First-principles data

[MS0] orthorhombic Al1 Ga1 La2 in No. 38: N(E) within ~0.2 eV of E_F = 0.841 states/eV per atom, ⟨v_F⟩ = 2.299 10⁵ m/s
[PBEsol] monoclinic Hf1 Pt10 Ta1 in No. 12, -1% (001) biaxial strain: frequency of the lowest Γ-point optical mode (negative values denote imaginary frequencies) = 75.31 cm⁻¹